DFT results

LuHfZr₂ (Cmmm), on the lattice of ScHfZr2 by DFT (r2SCAN) -> density of states N(E) averaged over approximately EF ± 0.2 eV 1.351 states/eV per atom, avg. Fermi velocity vF 3.790 10⁵ m/s, direction-averaged ωp 5.198 eV, product of resistivity and electron mean free path, averaged over directions 7.986 10⁻¹⁶ Ω m²
WGeSi (Cmmm) by r²SCAN+SOC -> density of states N(E) averaged over approximately EF ± 0.2 eV 0.125 states/eV per atom
Mg₂SbN (R-3m) by r²SCAN+SOC -> density of states N(E) averaged over approximately EF ± 0.2 eV 0.111 states/eV per atom
MgHgZnCdTe4 (Cm) by DD-PBE0 -> calculated smallest direct gap 1.280 eV
Sc₂RuCo (Fm-3m) by DFT (PBEsol) (remark: without LO-TO splitting) -> maximum zone-center phonon frequency (no LO-TO splitting) 272 1/cm
ordered AlP₀.₄As₀.₂Sb₀.₄ (I-4m2) by mBEEF -> enthalpy of formation -0.50 eV/atom
TlInTi₂O₇ (C2) by SevenNet-0 (machine-learned potential) -> enthalpy of formation -2.20 eV/atom
HfPtPd₂ (I4/mmm) by MACE-MPA-0 (machine-learned potential) (remark: without LO-TO splitting) -> maximum zone-center phonon frequency (no LO-TO splitting) 168 1/cm
Mg2Zn3S4Te (R3m) by DFT (PBEsol) -> enthalpy of formation -0.87 eV/atom
ZrMoS4 (Pmmn) by rVV10 -> density of states N(E) averaged over approximately EF ± 0.4 eV 0.603 states/eV per atom
LiIO₃ (P6₃), +1.6% biaxial strain in the (0001) plane, other dimensions held by DFT (PBEsol) -> lowest ω_opt(Γ) (< 0 if imaginary) 98.27 1/cm
Zr₂PdSi₂ (P4/mbm) by DFT (LDA) -> calculated Eg 0.00 eV